DFT results

We ran MACE-MPA-0 (machine-learned potential) on MnCo2Ni9 [P4/mmm] (at 4 GPa) and found that its volume is 10.9 Å^3/atom.

We ran DFT-r2SCAN on Na2AgBi3ZrS8 [C2/m, #12] and found that its enthalpy of formation is -0.91 eV/atom.

We ran MACE-MPA-0 (machine-learned potential) on Ta3Ti3Ir2 [R32, #155] (remark: without LO-TO splitting) and found that its ω_max(Γ) is 267 cm^-1.

When RbAgSiF6 [P312, #149] is calculated with rMS-RPBEl, the calculated E_g (direct) is 3.817 eV.

We ran DFT-r2SCAN on InSc3N4 [R3m] and found that its bulk modulus is 146 GPa.

When CoNi [Pm-3m, #221] is calculated with DFT-PBEsol, the enthalpy of formation is 0.17 eV/atom.

When Mg3Sc2Co2 [C2/m, #12] is calculated with vdW-DF2, the calculated electronic band gap is 0.00 eV.

When C2H5O3Re [P21/c] (at 3 GPa) is calculated with optB88-vdW, the calculated electronic band gap is 3.59 eV.

We ran DFT-PBEsol on BeTiIrAl [F-43m, #216] and found that its stiffness matrix element C44 is 137.0 GPa, its Poisson's ratio from the Hill-averaged bulk and shear moduli is 0.326, its polycrystalline longitudinal sound velocity is 5.774 km/s, its polycrystalline transverse sound velocity is 2.935 km/s and its θ_D^el is 414.8 K.

When CaLiGa3 [I-4m2] (-4.5% uniaxial strain along [100]) is calculated with PET-OMAD-S (machine-learned potential), the volume is 18.6 Å^3/atom.

When Sc4RhAu2Ga [R-3m, #166] is calculated with vdW-DF3-opt2, the near-Fermi-level density of states (DOS, window half-width ≈ 0.2 eV) is 0.672 states/eV per atom.

We ran DFT (LDA) on IrCoAl2 [P4/mmm, #123] ((001)-plane biaxial strain: +1%) and found that its near-Fermi-level density of states (DOS, window half-width ≈ 0.2 eV) is 0.395 states/eV per atom, its mean carrier speed at the Fermi energy is 3.242 10⁵ m/s and its highest spin magnetic moment among all atomic sites is 0.000 μB.

When GdOH [R-3m, #166] ((0001)-plane biaxial strain: +1.5%) is calculated with MACE-MPA-0 (machine-learned potential), the volume is 13.6 Å^3/atom.

When ordered CdS0.5Se0.5 [P3m1, #156] ([11-20]–[1-100] shear strain: +3.38%) is calculated with Stillinger-Weber (force field), the strain-induced change in total energy is 3.397 meV atom⁻¹ and the shear stress component is 1.226 GPa.

We ran DFT-r2SCAN on BaSrMg2In6 [C222, #21] and found that its length of lattice vector a is 6.738 Å, its cell length b is 12.65 Å, its unit cell dimension c is 6.740 Å, its crystallographic density D_x is 5.562 g/cm3, its average nearest-neighbor distance is 3.049 Å and its distance from barium to the closest atom in its first coordination shell is 3.656 Å.

When Sc3Pt [Cmcm, #63] is calculated with PET-OMat-S (machine-learned potential), the lowest zone-center optical phonon frequency (negative if imaginary) is 62.65 cm^-1.

When RbCrVCl6 [P-31c, #163] ((0001)-plane biaxial strain: +1.5%) is calculated with MACE-MPA-0 (machine-learned potential), the strain-induced change in total energy is 1.954 meV atom⁻¹ and the average in-plane stress (σ_xx + σ_yy)/2 (tensile > 0) is 0.711 GPa.

We ran r²SCAN+rVV10 on Co4PtNi [P-6m2, #187] and found that its near-Fermi-level density of states (DOS, window half-width ≈ 0.2 eV) is 0.594 states/eV per atom, its spin polarization near E_F is -52.86 % and its highest spin magnetic moment among all atomic sites is 1.958 μB.

When Hf2Pt3 [Cmcm, #63] is calculated with DFT-PBEsol, the enthalpy of formation is -1.12 eV/atom.

We ran N12-SX on C2ClNO [P-1, #2] (under 1 GPa pressure) and found that its calculated E_g (direct) is 4.955 eV.

When NaCuSe [Cmme, #67] is calculated with DD-r²SCANH, the calculated E_g (direct) is 3.796 eV and the median optical transition energy is 6.607 eV.

When CuAu-ordered InGaP2 [P-4m2] is calculated with PBE0@PBE, the calculated electronic band gap is 2.43 eV. Experimentally, InGaP2 (phase not stated) has a band gap of 1.83 eV (p-type layer in tandem cell).

We ran DFT-HSE06 on Cd4SSe2Te [Amm2, #38] (under 4 GPa pressure) and found that its maximum distance from Se to its first-shell neighbors is 2.642 Å and its relative change in volume ΔV/V_0 is -6.720 %.

When ScNb4Fe5 [P4/mmm] (+1.2% uniaxial strain along [100]) is calculated with vdW-DF2, the net spin moment is 0.28 μB/atom.